First-principles data

| formula | symmetry | case | theory | remark | result |
|---|---|---|---|---|---|
| amorphous In-Ga-Zn oxide (In:Ga:Zn = 1:3:2) | - | H atom (neighbours Ga at 1.56 Å (which has 3 O), Zn at 1.78 Å (4 O); nearest O at 2.37 and 2.53 Å) at interstitial H (charge -1; as H on metal; nearest metals Ga at 1.6 Å, Zn at 1.8 Å, Ga at 3.1 Å, In at 3.2 Å and Ga at 3.3 Å) | LAK on r2SCAN geometries | such values missed their lab check, which had only other elements; a learned potential made the glass; usually not the lowest form at this charge | quadrupole coupling C_Q of ²H 0.105 MHz; field-gradient asymmetry η 0.13 |
| interstitial oxygen in amorphous indium gallium zinc oxide (In:Ga:Zn = 4:1:1) | - | at a site where it rests at charge 0 as a peroxide ion, with O bonded to Zn at 2.08 Å, In at 2.16 Å, and O bonded to In at 2.18 Å, In at 2.31 Å, Zn at 2.36 Å | DD-PBE0 | a learned potential made the glass; not checked against measurements, and a related check on crystals missed; a single hole may be bound too weakly; one site in one model | transition level below conduction band (-1/-2) 1.40 eV; transition level above valence band (-1/-2) 1.56 eV |
| N,N'-dimethylacetamidinate detachment from adsorbed Al(Me-amd)(CH3)2 on aluminum-terminated NiAl(100), leaving Al(CH3)2* and Me-amd* | - | Me-amd: N,N'-dimethylacetamidinate | rev-vdW-DF2 | this method missed its lab check; the barrier may be far too high, as the path may not begin at the reactant's lowest pose | activation barrier from the adsorbed reactant 0.74 eV; energy of the transition state relative to the gas-phase reactant -2.33 eV |
| 4H-SiC | P63mc | interstitial Co, 4H polytype, charge +1, 2 unpaired electrons, no free-carrier scattering, 1e20 defects/cm³ | HSE06 (partly with r2SCAN force constants) + T-matrix and Boltzmann transport | the same calculation in r2SCAN missed its lab check on dopants that give free carriers; the defect's scattering is probably a little low; leaves out scattering by the defect's spin or reorientation | mean phonon-defect scattering rate from the force-constant change alone (2 THz) 0.017 ns⁻¹; mean phonon-defect scattering rate from the force-constant change alone (3 THz) 0.095 ns⁻¹; mean phonon-defect scattering rate from the force-constant change alone (4 THz) 0.33 ns⁻¹; mean phonon-defect scattering rate from the force-constant change alone (6 THz) 2.5 ns⁻¹; mean phonon-defect scattering rate from the force-constant change alone (8 THz) 30 ns⁻¹; mean phonon-defect scattering rate from the force-constant change alone (12 THz) 79 ns⁻¹ |
| rearranged amorphous InGaZnO4 with OH, then modified by adding 5.2 HF per nm² | - | recoil ejection of ZnF from the surface, one trajectory at a recoil energy of 10.98 eV, collective outward-normal kick to ZnF including bridging ligands, 3 Zn-O, 1 Zn-F and 1 F-Zn surface bonds, Zn 3.80 Å below the highest atom, 1.16 nm² cell, 0 K, departing species defined as the kicked atoms and any ligands hanging on them, excluding any that split off | r2SCAN molecular dynamics | may be off, as the trajectory didn't conserve energy well; a learned potential made the glass | force pulling the departing fragment back (at 10.3 fs) 3.00 eV/Å; force pulling the departing fragment back (at 22.3 fs) 3.99 eV/Å; force pulling the departing fragment back (at 34.3 fs) 3.28 eV/Å; force pulling the departing fragment back (at 48.05 fs) 2.70 eV/Å; force pulling the departing fragment back (at 64.29 fs) 1.80 eV/Å; force pulling the departing fragment back (at 80.79 fs) 1.37 eV/Å |
| self-supporting (101)-cut sheet of tetragonal anatase (I41/amd) TiO2 made up of 4 layers of cations | - | p(2×1), both faces with 1 O replaced by 2 Cl apiece, per 39 Å² cell | one-shot HSE06 on r2SCAN+rVV10 orbitals and geometries | not checked against measurements; one-shot gaps come out too wide in this compound; the k-mesh can miss a band edge | electron affinity (mean of both faces) 5.17 eV; theoretical band gap (counting any surface states) 3.91 eV |
| a-InGaO (In:Ga = 1:5) | - | O atom (bonded to 2 In and 2 Ga; 3.94 Å from the defect) at an O vacancy (charge +2; the missing O was bonded to 3 Ga; nearest metals Ga at 2.1 Å, Ga at 2.3 Å, Ga at 2.7 Å, Ga at 2.7 Å and Ga at 3.8 Å) | r2SCAN | such values missed their lab check; a learned potential made the glass | quadrupole coupling C_Q of ¹⁷O 2.70 MHz; field-gradient asymmetry η 0.42 |
| near-interface Si vacancy, HfO2/SiO2 on (110) Si | - | 2.7 Å into the Si from interface 4, the lower (110) face of Si against SiO2, at a site bonded to 4 Si | HISS | one site in one model; shallow levels aren't counted; a nearby site is lower; a lower state of another sort isn't counted | stable charge with the Fermi level at the VBM of Si 2 e; stable charge with the Fermi level at the CBM of Si -1 e |
| saturated GaN(10-10) with one Ga–NH2 bond per topmost Ga and one N–H bond per topmost N | - | band of the symmetric N-H stretch of weakly hydrogen-bonded NH2 bonded to Ga (one mode per cell) at the reacting site after the step N-H* + HfCl4 → N-HfCl3* + HCl, slab model with a cell area of 1.0 nm² | r2SCAN+rVV10 | the product may have lower forms | mean length of the stretching bonds 1.016 Å; Cartesian force constant between the bond's two atoms (along the bond) 40.5 eV/Å²; hydrogen-bond length from H to Cl 2.68 Å |
| Ru(CH2CHCHCH2)(PhEt) adsorbed on Ru(0001) precovered with 3.8 NH per nm² | - | 1.59 nm² cell, PhEt: ethylbenzene | optB88-vdW//rev-vdW-DF2 | the same calculation in rev-vdW-DF2 missed its lab check on clean surfaces; a bond is so stretched that an adsorbate may be little more than its pieces | adsorption energy (negative if bound) -2.31 eV; change in adsorption energy from the clean surface (positive if weaker) 1.11 eV |
| gaseous SnH2(thf) | - | name: dihydrido(tetrahydrofuran)tin | G0W0@ωB97X-D3(BJ)//ωB97X-D3(BJ) | not checked against measurements | binding energy of occupied level 2 (counted from the highest, with levels of like energy grouped) 9.9 eV; binding energy of occupied level 3 (counted from the highest, with levels of like energy grouped) 11.3 eV; binding energy of occupied level 4 (counted from the highest, with levels of like energy grouped) 12.7 eV; binding energy of occupied level 5 (counted from the highest, with levels of like energy grouped) 12.8 eV; binding energy of occupied level 6 (counted from the highest, with levels of like energy grouped) 13.3 eV; binding energy of occupied level 7 (counted from the highest, with levels of like energy grouped) 14.8 eV |
| CdTe (F-43m) at a substitutional Sb doping level of 4.5×10²⁰ cm⁻³ (Te-site dopant fraction x = 3.12%) | - | neutral dopant repeated periodically, cell clamped at the dopant-free r2SCAN+rVV10 lattice, SO coupling ignored | LAK on r2SCAN geometries | not checked against measurements | theoretical band gap of the undoped host 1.410 eV |